Simulation summary

- TaNbMo2P4 [Amm2]: r2SCAN meta-GGA a-axis length 3.277 Å, lattice parameter b 6.490 Å, unit-cell parameter c 11.39 Å
- NiTe2, (10-10) surface slab, thickness ~10 Å, Cl replacing the outermost Te atoms: DFT (PBE) WF 5.48 eV
- TiYGe [No. 129]: revPBE density of states N(E) averaged over approximately E_F ± 0.2 eV 1.045 states/eV per atom
- Co4Fe [No. 71]: vdW-DF-cx net magnetization 1.80 μ_B/atom; vs expt.: Fe0.2Co0.8 (alloy): saturation moment per atom = 1.95 μB